Simulation summary

monoclinic Fe1 Sb1 Sc4 (C2/c, #15) by DFT (r2SCAN) => Fe local moment -2.01 Bohr magnetons
Am3NbO7 (P-1) by DFT (r2SCAN) => energy above hull (E$_{hull}$) 0.0 meV/atom, crystal binding energy relative to isolated atoms 6.24 eV per atom, D$_{calc}$ 9.93 g/cm3, heat of formation with spin-orbit effects included -3.260 eV per atom
monoclinic Ag3 Al2 Mg2 (C2/m, #12) by DFT (r2SCAN) => minimum Ag–Al interatomic distance 2.72 Å, minimum Mg–Ag interatomic distance 2.83 Å
monoclinic Se6 Sn2 Tl3 U1 (C2/m, #12) by r2SCAN+rVV10 => number of electrons in occupied 5s states per Sn atom 1.9, occupied Sn 5s band center relative to the valence band maximum -5.28 eV, number of electrons in occupied 5p states per Sn atom 1.6, number of electrons in occupied 4p states per Se atom 4.4, occupied Se 4p band center relative to the valence band maximum -2.36 eV
monoclinic Li2 Np1 Se6 Sn3 (C2/m, #12) by r2SCAN+rVV10 => energy separation to the next valence band of the same spin 0.13 eV
Ag3NbSe2S2 (Cmm2) by r2SCAN+rVV10 => m$_e$* 1.40 m₀
monoclinic Ca2 Ir1 O6 Sc1 (C2/m, #12) by DFT (r2SCAN) => N(E$_F$) with SOC 0.24 per eV per atom, atomization energy per atom with SOC 5.79 eV per atom
orthorhombic Ba2 Li1 Te5 U1 (Cmc2$_1$, #36) by r2SCAN+rVV10 shifted to the HSE06 gap => RI at 589 nm (along a) 2.63, refractive index at 589 nm for light polarized along b 2.93, c-axis refractive index at 589 nm 2.54
monoclinic In1 S3 Tl3 (P2$_1$/m, #11) by r2SCAN+rVV10 => ⟨V$_{Bader}$⟩(Tl) 31.3 Å^3, ⟨V$_{Bader}$⟩(In) 15.2 Å^3, ⟨V$_{Bader}$⟩(S) 25.6 Å^3
MgPd2In2 (P-3m1) by DFT (r2SCAN) => minimum Mg–Pd interatomic distance 2.73 Å, minimum Pd–In interatomic distance 2.74 Å
monoclinic Ca3 Ga4 Ge4 (C2/m, #12) by DFT (r2SCAN) => Ge–Ge nearest-neighbor distance 2.49 Å, minimum Ga–Ge interatomic distance 2.50 Å, minimum Ca–Ge interatomic distance 3.03 Å, minimum Ca–Ga interatomic distance 3.04 Å
triclinic Au4 Mn1 Zn7 (P$\bar{1}$, #2) by DFT (r2SCAN) => V/N 15 Å3/atom
monoclinic F3 O2 Tc2 (C2/c, #15) by hybrid DFT (HSE06) => theoretical smallest valence-to-conduction band separation at the same k-point 1.19 eV
tetragonal Ga1 In1 Zn1 (P4/nmm, #129) by DFT (r2SCAN) (remark: metallic, and in good metals electrons carry most of the heat) => K/μ 4.45, longitudinal speed of sound 3.20 km s⁻¹, transverse speed of sound 1.33 km s⁻¹, Debye velocity 1.50 km s⁻¹, Debye characteristic temperature 166 K, minimum lattice thermal conductivity 0.45 W m-1 K-1
rhombohedral B2 Ir1 O6 Rh1 (R$\bar{3}$, #148) by DFT (r2SCAN) => DOS effective mass m$_d$* of the conduction band 8.2 m₀, 300 K effective density of conduction-band states N$_C$ 5.9e+20 per cm³, gap to the next-higher conduction band 0.15 eV, hole effective mass m$_p$* 3.7 m₀, valence-band density-of-states effective mass 13 m₀, effective DOS N$_v$ (T = 300 K) 1.2e+21 per cm³
orthorhombic ordered CuIn$_{1.5}$Ga$_{4.5}$ (Immm, #71) by DFT (r2SCAN) => V/N 19 Å3/atom
triclinic Bi1 F6 O2 (P$\bar{1}$, #2) by r2SCAN+rVV10 => mean Bader charge on bismuth atoms 3.01 e, mean Bader charge on oxygen atoms 0.31 e, mean Bader charge on fluorine atoms -0.61 e
tetragonal Ir2 Zn1 Zr1 (P4/mmm, #123) by DFT (r2SCAN) => mean Bader charge on zirconium atoms 1.80 e, mean Bader charge on iridium atoms -1.10 e, mean Bader charge on zinc atoms 0.40 e
Hf4Co3Cu (Pmm2) by DFT (r2SCAN) => magnetization M 0.0 μB/atom
monoclinic Au4 Si2 Sr3 (C2/m, #12) by DFT (r2SCAN) => minimum Au–Si interatomic distance 2.44 Å, minimum Sr–Si interatomic distance 3.26 Å, minimum Sr–Au interatomic distance 3.27 Å
trigonal Ag6 Ba2 In1 (P$\bar{3}$m1, #164) by DFT (r2SCAN) => modulus of rigidity (G) 14.1 GPa, E-modulus 38.6 GPa, negative ratio of transverse to axial strain 0.37, D$_{calc}$ 7.66 g/cm3, hydrostatic bulk modulus 49.6 GPa, universal anisotropy factor A$_U$ 1.6
CuMnAsO6 (P-31c) by hybrid DFT (HSE06) => theoretical smallest valence-to-conduction band separation at the same k-point 0.94 eV
Ta3Al (Pm-3n) by DFT (r2SCAN) => principal EFG component V$_{zz}$ at the Ta site 22.4 ×10²¹ V/m², Ta quadrupolar asymmetry parameter η$_Q$ 0.00, unsigned quadrupole coupling constant (QCC) of Ta 1713 MHz, Ta NQR frequency ν$_{NQR}$ (highest line) 367 MHz, principal EFG component V$_{zz}$ at the Al site 0.00 ×10²¹ V/m²
HIO3 (P212121) by r2SCAN+rVV10 => elastic stiffness constant C$_{44}$ 22.2 GPa, elastic stiffness constant C$_{55}$ 26.2 GPa, elastic stiffness constant C$_{66}$ 19.3 GPa